Computed values

When (Al + Ta)-doped rutile TiO2 (8-f.u. cell, Ti sites substituted with 1 Al and 1 Ta) (lowest arrangement found, (110) film clamped to the lattice of IrO2, space group Cm) is calculated with DFT (LDA) (remark: not checked against measurements; for one orientation of the dopants), the elastic strain energy relative to the stress-free state is 155.5 meV per formula unit, the average biaxial stress (+ tensile, − compressive) is 9.9 GPa, the film in-plane strain set through the basal cell parameter (positive in tension) is -2.44 % and the film in-plane strain set through cell parameter c (positive in tension) is 7.20 %.

When rutile TiO2 ((100) film strained 50% of the way to the lattice of MoO2, space group C2) is calculated with DFT (PBEsol) (remark: not checked against measurements; its symmetry isn't settled), the elastic strain energy relative to the stress-free state is 35.9 meV per formula unit, the average biaxial stress (+ tensile, − compressive) is -4.3 GPa, the film in-plane strain set through the basal cell parameter (positive in tension) is 2.75 % and the film in-plane strain set through cell parameter c (positive in tension) is -2.82 %.

When the Ruddlesden-Popper phase Sr5Ti4O13 ((001) film clamped to the lattice of SrMoO3, space group Cmc21) is calculated with DFT (LDA) (remark: not checked against measurements), the elastic strain energy relative to the stress-free state is 150.2 meV per formula unit, the average biaxial stress (+ tensile, − compressive) is 4.5 GPa and the biaxial strain ε (ε > 0 for tension) is 1.85 %.

When Mg-doped rutile TiO2 with 1 Mg replacing Ti and 1 O vacancy per 8 formula units (lowest arrangement found, (101) film clamped to the lattice of RuO2, space group P1) is calculated with r²SCAN+rVV10 (remark: not checked against measurements; for one orientation of the dopants), the elastic strain energy relative to the stress-free state is 19.9 meV per formula unit, the average biaxial stress (+ tensile, − compressive) is -5.6 GPa, the film in-plane strain set through the basal cell parameter (positive in tension) is -2.88 % and the film in-plane strain set through cell parameter c (positive in tension) is 4.16 %.

When perovskite SrTiO3:Hf (1 Hf_Ti per 4 f.u.) ((111) film clamped to the lattice of SrRuO3, space group P1) is calculated with DFT (PBEsol) (remark: not checked against measurements; for one orientation of the dopants), the elastic strain energy relative to the stress-free state is 13.2 meV per formula unit, the average biaxial stress (+ tensile, − compressive) is -3.2 GPa and the biaxial strain ε (ε > 0 for tension) is -1.06 %.

When the Ruddlesden-Popper phase Sr2ZrO4 ((001) film at -2% biaxial strain, space group Pbca) is calculated with DFT (LDA) (remark: not checked against measurements), the elastic strain energy relative to the stress-free state is 16.4 meV per formula unit and the average biaxial stress (+ tensile, − compressive) is -1.3 GPa.

When perovskite SrSnO3 ((111) film at 0% biaxial strain, space group Pnma) is calculated with r²SCAN+rVV10 (remark: not checked against measurements), the elastic strain energy relative to the stress-free state is -0.1 meV per formula unit and the average biaxial stress (+ tensile, − compressive) is 0.0 GPa.

We ran DFT (PBEsol) on CaHfO3 perovskite ((001) film at 0% biaxial strain, space group Pnma) (remark: not checked against measurements; functionals give different space groups) and found that its elastic strain energy relative to the stress-free state is 0.1 meV per formula unit and its average biaxial stress (+ tensile, − compressive) is 0.1 GPa.

We ran r²SCAN+rVV10 on BaSnO3 perovskite ((001) film at 0% biaxial strain, space group Pm-3m) (remark: not checked against measurements) and found that its elastic strain energy relative to the stress-free state is 0.0 meV per formula unit and its average biaxial stress (+ tensile, − compressive) is 0.0 GPa.

We ran DFT (LDA) on perovskite SrTiO3:Ba (1 Ba_Sr per 4 f.u.) ((110) film at 0% biaxial strain, space group Pm) (remark: not checked against measurements; for one orientation of the dopants; its symmetry isn't settled) and found that its elastic strain energy relative to the stress-free state is 0.0 meV per formula unit and its average biaxial stress (+ tensile, − compressive) is 0.1 GPa.

We ran DFT (PBEsol) on SrTiO3 perovskite ((111) film at +1% biaxial strain, space group P1) (remark: not checked against measurements) and found that its elastic strain energy relative to the stress-free state is 11.3 meV per formula unit and its average biaxial stress (+ tensile, − compressive) is 3.0 GPa.

When SrTiO3 perovskite ((001) film clamped to the lattice of BaSnO3, space group Ima2) is calculated with r²SCAN+rVV10 (remark: not checked against measurements), the elastic strain energy relative to the stress-free state is 224.4 meV per formula unit, the average biaxial stress (+ tensile, − compressive) is 8.5 GPa and the biaxial strain ε (ε > 0 for tension) is 5.74 %.

We ran r²SCAN+rVV10 on perovskite SrZrO3 ((110) film at +2% biaxial strain, space group Pnma) (remark: not checked against measurements) and found that its elastic strain energy relative to the stress-free state is 41.6 meV per formula unit and its average biaxial stress (+ tensile, − compressive) is 5.0 GPa.

We ran r²SCAN+rVV10 on anatase-structured TiO2 ((112) film at +0.5% biaxial strain, space group C2/c) (remark: not checked against measurements) and found that its elastic strain energy relative to the stress-free state is 1.4 meV per formula unit and its average biaxial stress (+ tensile, − compressive) is 1.2 GPa.

We ran r²SCAN+rVV10 on the Ruddlesden-Popper phase Sr2TiO4 ((001) film at +0.5% biaxial strain, space group I4/mmm) (remark: not checked against measurements) and found that its elastic strain energy relative to the stress-free state is 4.3 meV per formula unit and its average biaxial stress (+ tensile, − compressive) is 1.4 GPa.

We ran DFT (LDA) on Al-doped rutile TiO2 with 2 Al replacing Ti and 1 O vacancy per 16 formula units (lowest arrangement found, (101) film at -1% biaxial strain, space group P1) (remark: not checked against measurements; the rutile cell can't hold a distortion that may lower it; for one orientation of the dopants) and found that its elastic strain energy relative to the stress-free state is 6.6 meV per formula unit and its average biaxial stress (+ tensile, − compressive) is -3.6 GPa.

We ran DFT (LDA) on rutile TiO2 ((101) film strained 25% of the way to the lattice of RhO2, space group P21/c) (remark: not checked against measurements) and found that its elastic strain energy relative to the stress-free state is 1.0 meV per formula unit, its average biaxial stress (+ tensile, − compressive) is -1.5 GPa, its film in-plane strain set through the basal cell parameter (positive in tension) is -0.68 % and its film in-plane strain set through cell parameter c (positive in tension) is 1.21 %.

We ran r²SCAN+rVV10 on perovskite SrTiO3 with 3 Ba for Sr in 4 formula units (lowest arrangement found, (001) film at +2% biaxial strain, space group Pmm2) (remark: not checked against measurements; for one orientation of the dopants) and found that its elastic strain energy relative to the stress-free state is 20.3 meV per formula unit and its average biaxial stress (+ tensile, − compressive) is 2.8 GPa.

We ran DFT (PBEsol) on CaTiO3 perovskite ((001) film at +2% biaxial strain, space group Pmn21) (remark: not checked against measurements) and found that its elastic strain energy relative to the stress-free state is 37.5 meV per formula unit and its average biaxial stress (+ tensile, − compressive) is 4.7 GPa.

We ran DFT (PBEsol) on rutile TiO2 with 1 Sn for Ti in 8 formula units ((101) film clamped to the lattice of IrO2, space group P-1) (remark: not checked against measurements; for one orientation of the dopants) and found that its elastic strain energy relative to the stress-free state is 23.1 meV per formula unit, its average biaxial stress (+ tensile, − compressive) is -5.9 GPa, its film in-plane strain set through the basal cell parameter (positive in tension) is -3.25 % and its film in-plane strain set through cell parameter c (positive in tension) is 6.07 %.

We ran DFT (PBEsol) on perovskite SrTiO3 ((001) film clamped to the lattice of LaNiO3, space group I4cm) (remark: not checked against measurements) and found that its elastic strain energy relative to the stress-free state is 53.3 meV per formula unit, its average biaxial stress (+ tensile, − compressive) is -6.6 GPa and its biaxial strain ε (ε > 0 for tension) is -2.50 %.

When Al-doped rutile TiO2 with 2 Al replacing Ti and 1 O vacancy per 16 formula units (lowest arrangement found, (101) film strained 50% of the way to the lattice of IrO2, space group P1) is calculated with DFT (PBEsol) (remark: not checked against measurements; the rutile cell can't hold a distortion that may lower it; functionals give different space groups; for one orientation of the dopants), the elastic strain energy relative to the stress-free state is 1.9 meV per formula unit, the average biaxial stress (+ tensile, − compressive) is -1.2 GPa, the film in-plane strain set through the basal cell parameter (positive in tension) is -1.17 % and the film in-plane strain set through cell parameter c (positive in tension) is 3.78 %.

We ran DFT (LDA) on Be-alloyed rock-salt MgO containing 4 Be in place of Mg per 16 formula units (one quasi-random cell, (111) film at -2% biaxial strain, space group P1) (remark: not checked against measurements; for one orientation of the dopants) and found that its elastic strain energy relative to the stress-free state is 13.2 meV per formula unit and its average biaxial stress (+ tensile, − compressive) is -5.6 GPa.

When Ruddlesden-Popper Ca2TiO4 ((001) film at +2% biaxial strain, space group P42/ncm) is calculated with DFT (LDA) (remark: not checked against measurements), the elastic strain energy relative to the stress-free state is 26.8 meV per formula unit and the average biaxial stress (+ tensile, − compressive) is 2.4 GPa.